| compound | system | method | remark | result |
|---|---|---|---|---|
| reaction Mo(NH2)(Cp)* → MoCp(NH)* + H* on Mo/N-terminated β-Mo2N(001) | - | r²SCAN+rVV10//rev-vdW-DF2 | this method puts whole depositions too far uphill | energy of reaction with all species adsorbed separately -0.35 eV |
| dissociation of NH2N* into NHN* and H* on N-terminated ε-TaN(10-11) | - | rev-vdW-DF2 | not checked against measurements | energy of reaction with all species adsorbed separately -1.22 eV |
| *CH3CH2OH → *CH2CH2OH + *H over W(110) | - | r²SCAN+rVV10//rev-vdW-DF2 | not checked against measurements | energy of reaction with all species adsorbed separately -0.78 eV |
| the reaction Ir(CH2CHCH2)* → Ir(CH2CCH2)* + H* on Si-terminated IrSi(011) (axes b < a < c) | - | RPBE//rev-vdW-DF2 | this method puts whole depositions too far uphill | energy of reaction with all species adsorbed separately 1.03 eV |
| CH2CHNH2* dissociation to CHCHNH2* + H* on the NiAl(110) surface exposing both Al and Ni | - | optB88-vdW//rev-vdW-DF2 | not checked against measurements | energy of reaction with all species adsorbed separately 0.07 eV |
| NH2/NH-terminated amorphous Si3N4 (4.3 NH2/nm², 4.3 NH/nm²) | reaction N-H* + HfCp(NMe2)3 → N-Hf(C5H5)(NMe2)2* + HNMe2 (HfCp(NMe2)3 = (cyclopentadienyl)tris(dimethylamido)hafnium) at a full inhibitor layer of methanesulfonic acid (bound by MeSO3H + NH2* → CH3SO3* + NH3; 3.4 per nm²), less one molecule per cell,, 1.16 nm² cell | r²SCAN+rVV10 | not checked against measurements; its edge-sharing tetrahedra may be unusually reactive; one patch of a glass that a learned potential made; the slab has a lower form | overall reaction energy, separated reactants to separated products 0.25 eV |
| reaction Ru(Me-amd)2(CO)2* + O* → Ru(Me-amd)2(CO)* + CO2* on Ru(0001) | Me-amd: N,N'-dimethylacetamidinate | optB88-vdW//rev-vdW-DF2 | this method puts whole depositions too far uphill | energy of reaction with all species adsorbed separately 0.07 eV |
| reaction Pt(CH3)2* + O* → Pt(CH2)(CH3)* + OH* on the Pt(111) surface | - | r²SCAN+rVV10//rev-vdW-DF2 | this method puts whole depositions too far uphill | energy of reaction with all species adsorbed separately -0.36 eV |
| Al(C2H5)2F* dissociation to Al(C2H5)2* + F* on the CoAl(110) surface exposing both Al and Co | - | r²SCAN+rVV10//rev-vdW-DF2 | this method puts whole depositions too far uphill; the slab's lower magnetic state isn't used | energy of reaction with all species adsorbed separately 0.53 eV |
| CNH(ads) → CN(ads) + H(ads) on Si-terminated PtSi(011) (axes b < a < c) | - | optB88-vdW//rev-vdW-DF2 | not checked against measurements | energy of reaction with all species adsorbed separately -1.13 eV |
| SiH3CH2CHCH2 dissociation into CH2CHCH2 and SiH3 on the Si-terminated (011) surface of MnP-type RhSi (lattice axes b < a < c) | - | rev-vdW-DF2 | not checked against measurements | energy of reaction with all species adsorbed separately -0.98 eV |
| otherwise clean Ge(001)-2×1 at ε∥ = −1.5% | reaction Cl* + H* → HCl(g) (recombinative desorption) at neighbouring atoms of two dimers in one row (Ge-Cl and Ge-H), 2.48 nm² cell | RPBE//r²SCAN+rVV10 | not checked against measurements | ΔE_rxn (separated products) 1.08 eV; energy change of reaction up to the adsorbed products 1.09 eV; ΔE_des of the gaseous product 0.00 eV |
| carbon-depositing step CCC* → C2* + C* on the (111) face of rhodium | - | rev-vdW-DF2 | not checked against measurements | energy of reaction with all species adsorbed separately -0.23 eV |
| H-covered Si(001)-(2×1) whose reaction site has one Ge atom directly underneath | reaction BH3(g) + H* → BH2* + H2(g) (exchange with a surface group; the two bonds swap partners) at a surface Si atom, 2.36 nm² cell | HSE06-D3(BJ)//r²SCAN+rVV10 | not checked against measurements; other bonds change too | reaction energy ΔE, separated reactants → separated products -0.17 eV |
| a-Ta2O5 with an OH site density of 4.7 sites/nm² | reaction Ru(tmm)(CO)3 → Ru(tmm)(CO)2* + CO (Ru(tmm)(CO)3 = tricarbonyl(trimethylenemethane)ruthenium) at a full inhibitor layer of acetic acid (bound by AcOH + OH* → C2H3O2* + H2O; 3.9 per nm²), less one molecule per cell,, 1.27 nm² cell | rev-vdW-DF2//r²SCAN+rVV10 | not checked against measurements; one patch of a glass that a learned potential made; other bonds change too; the slab has a lower form | reaction energy from the separated reactants to the adsorbed products 0.59 eV; overall reaction energy, separated reactants to separated products 0.71 eV |
| the reaction BC* → B* + C* on Si-terminated NiSi2(111) | - | rev-vdW-DF2 | not checked against measurements | energy of reaction with all species adsorbed separately 1.60 eV |